DFT results

Task: estimate the PET-MAD-S 1.6 (machine-learned potential) result for hexagonal carbon diselenide [P63/mmc] (external pressure of 4 GPa) (remark: doubtful: it includes the strain energy of another functional's geometry).
Answer: enthalpy relative to the P42/mnm structure 885.8 meV/atom